DFT results

Within r2SCAN meta-GGA, the (Zr_Si–V_O) defect complex in low quartz (SiO₂) (charge 0, atom: O with 1 Si at 1.61 Å and 1 Zr at 1.92 Å, 1.9 Å from the defect) (remark: the vacancy's electrons may be shared out unevenly) is found to have a net Bader charge on O in the ground state of -1.42 e and an O Bader charge variation ΔQ with respect to the perfect lattice of 0.20 e.